crystal & space group & system & functional & remark & result \\
\hline
beta-Si$_{3}$N$_{4}$ & - & silver interstitial defect ($\mathrm{Ag_{i}}$), net spin 0 μB at charge +1 and 1 μB at charge 0 & HSE & such barriers missed their lab check, and real ones can be far lower & Marcus barrier for conduction-band electron capture by the +1 charge state 0.06 eV \\
zinc-blende SiGe & F-43m & interstitial H, an ordered alloy, net spin 1 μB at charge 0 and 0 μB at charge -1 & HISS & one charge is never the lowest (negative U); such barriers missed their lab check, and real ones can be far lower & Marcus barrier for conduction-band electron capture by the 0 charge state 0.66 eV \\
ZnGaInO$_{4}$ & P2/m, monoclinic & vacancy on the zinc sublattice ($\mathrm{V_{Zn}}$), with its cations ordered, net spin 0 μB at charge 0 and 1 μB at charge -1, in a metastable form at charge 0 & HISS & one charge is never the lowest (negative U); may be a broken-symmetry spin state; the carrier changes its orbital on the way; such barriers missed their lab check, and real ones can be far lower & Marcus barrier for hole capture in charge state -1 0.00 eV \\
diamond cubic Si & Fd-3m & Au on Si's site next to interstitial H, net spin 2 μB at charge 0 and 1 μB at charge -1 & r²SCAN & the spin is unsure; one vibration describes it poorly; the carrier moves to other atoms on the way, and a lower barrier may exist; such barriers missed their lab check, and real ones can be far lower & Marcus barrier for conduction-band electron capture by the 0 charge state 0.07 eV \\